Calculated properties

## CoSn-type RhPb
r2SCAN meta-GGA results
ε_2 at 0.5 eV excluding the intraband (Drude) term: 13
ε_2 at 0.75 eV excluding the intraband (Drude) term: 19
ε_2 at 1 eV excluding the intraband (Drude) term: 18
ε_2 at 1.25 eV excluding the intraband (Drude) term: 21
ε_2 at 1.5 eV excluding the intraband (Drude) term: 35
ε_2 at 2 eV excluding the intraband (Drude) term: 20

## orthorhombic SrRu₂Ge₂ [Fddd, #70]
r2SCAN meta-GGA results
L*: 72
a* value: 0.00
CIELAB b*: -3
chroma C*: 3